Calculated properties

a (11-20)-oriented WCr3Al2C2 surface in P3m1, trigonal (d_slab = 7.2 Å) was studied in PBEsol (remark: doubtful), where its E_surf equals 2.9 J/m^2.
A Sb atom occupying a Zn lattice site (site 1 of 5) in MgZn5SSe5 in Cm, monoclinic (1 in every 15 substituted) was studied in DD-RSH-CAM, where its calculated width of the largest electronic gap close to EF equals 1.442 eV, its calculated E_LUMO − E_HOMO equals 1.442 eV, its net spin magnetisation per cell equals 1 μ_B and its largest on-site spin moment equals 0.514 μ_B.
Within LDA, Hf3Zr3FeBi2 in P-62m, hexagonal (remark: doubtful: it includes the strain energy of another functional's geometry) is found to have an enthalpy of formation of -0.4 eV per atom.
Within PBEsol, a Pb atom occupying a Bi lattice site in BiVO4 in C2, monoclinic (1 in every 4 substituted) (remark: doubtful: it relaxed to a cell whose proportions differ from the given one's by over 8%) is found to have a net spin magnetisation per cell of 0.613 μ_B and a largest on-site spin moment of 0.057 μ_B.